Task: estimate the DFT-r2SCAN result for a complex of F on the Te site and a Cd vacancy in CdTe (cadmium(II) telluride) (charge +1, atom: Te with 1 Te at 2.81 Å and 2 Cd at 2.87 to 2.91 Å, 2.2 Å from the defect).
Answer: ground-state Bader charge of Te -0.29 e and Δq_Bader(Te) relative to the pristine bulk 0.31 e